Computed values

DFT (LDA) predicts that a substitutional indium impurity at the molybdenum site (next to 6 Se) in ordered W0.5Mo0.5Se1.75Te0.25 (P3m1, trigonal) (1 in every 6 substituted) (remark: doubtful) has a net spin moment of the cell of 0.001 μB and a largest spin moment on one atom of 0.001 μB.

DFT (LDA) predicts that a two-dimensional crystal of GeBiSbTe4 (R3m, rhombohedral) (1-layer-thick film) (remark: doubtful: it includes the strain energy of another functional's geometry) has a formation energy of 0.0 eV per atom.

DFT-r2SCAN gives a substitutional lead impurity at the hafnium site in Hf2Zr2C3N (R-3m, rhombohedral) (1 in every 8 substituted) a substitution energy of 7.8 eV.

DFT (LDA) predicts that CuAu-ordered Ga2PAs (P-4m2) has a lattice constant a of 3.886 Å and a lattice constant c of 5.497 Å.

DFT-HSE06 gives a (010)-oriented ordered Al0.75In0.25N surface (Cm, monoclinic) (6.4 Å slab) an ionization energy of 6.3 eV.

DFT-PBEsol predicts that HfTa2W3C6 (Pm, monoclinic) has a formation energy of -0.3 eV per atom.

MACE-MPA-0 (machine-learned potential) predicts that Pb2BiSb3O6S6 (P1, triclinic) (remark: doubtful: it relaxed to a cell whose proportions differ from the given one's by over 8%) has a formation energy of -0.7 eV per atom.

DFT-PBEsol gives SnSi5C6 (P3m1, trigonal) a calculated widest gap near the Fermi level of 0.399 eV and a calculated gap between filled and empty levels of 0.399 eV.

DFT-HSE06 gives K2AgAuO4 (P-1, triclinic) (remark: doubtful: it includes the strain energy of another functional's geometry) an energy of mixing from KAgO2 and KAuO2 in the P21/c structure of -1.234 meV/atom.

rVV10 gives Cl substituting for S (site 3 of 3) in W2Mo3S3Se7 (Cm) (1 in 6) (remark: doubtful: it relaxed to a cell whose proportions differ from the given one's by over 8%) a net spin moment of the cell of 0.549 μB and a largest spin moment on one atom of 0.248 μB.

DFT-PBEsol gives the (001) surface of SiGe (Pmma) (22.4 Å film, hydrogen-capped) an ionization energy of 4.5 eV.

DFT (LDA) gives a substitutional sulfur impurity at the iodine site in K3ClI2 (P-3m1, trigonal) (1 in every 8 substituted) (remark: doubtful: it includes the strain energy of another functional's geometry) a substitution energy of 2.9 eV.

DFT-r2SCAN predicts that the (010) surface of PdNiSi2 (Pmn21) (16.1 Å film) has a surface energy of 1.8 J/m².

DFT-PBE gives ordered BeZn0.5Cd0.5Se1.5Te0.5 (Pmm2, orthorhombic) (remark: doubtful) a mean electronic relative permittivity of 7.311 and a long-wavelength refractive index (mean over directions) of 2.704.

DFT-PBE predicts that tantalum diselenide (C2/m, monoclinic) has a density of states within about 0.2 eV of the Fermi level of 0.415 states/eV per atom.

SevenNet-l3i5 (machine-learned potential) predicts that calcium zirconate (Imma, orthorhombic) has a shear modulus (Hill average) of 80.36 GPa, a Young's modulus (Hill average) of 205.1 GPa, a highest zone-centre vibration of the computed cell of 763.6 cm⁻¹, a Poisson's ratio (Hill average) of 0.276, a longitudinal speed of sound in a polycrystal of 7.691 km/s and a transverse speed of sound in a polycrystal of 4.276 km/s. In the lab, CaZrO3 (Pnma) shows a Young's modulus of 180 GPa (ceramic).